Computed values

1. Ta2AsP (space group Imm2, No. 44), (010) face, slab thickness = 5.1 Å: DFT (PBEsol) work function 4.59 eV
2. Au (space group Fm-3m), (110) surface, 17.3 Å film: DFT (PBE) work function 5.04 eV [experiment: work function = 5.2 eV (fcc, single crystal, (110) face)]
3. SnScSbTe4, neutral Sn-on-Sb antisite in a sheet, 28-atom cell: DFT-LDA (remark: doubtful) work function 4.69 eV
4. L12 AuCu3, (111) face, slab thickness = 11.0 Å: DFT (PBE) work function 4.85 eV
5. L10 NiPd (space group P4/mmm), (110) surface, 9.6 Å film: DFT (PBE) work function 4.97 eV
6. RhPb2 (space group I4/mcm), (101) surface, 4.4 Å film: DFT (PBE) work function 4.06 eV
7. Mo2ZrHfC4 (space group C2/m, No. 12), (010) face, slab thickness = 6.3 Å: DFT (PBEsol) work function 3.80 eV
8. TiNbCN (space group R3m), (11-20) surface, 4.6 Å film: DFT (PBE) work function 3.80 eV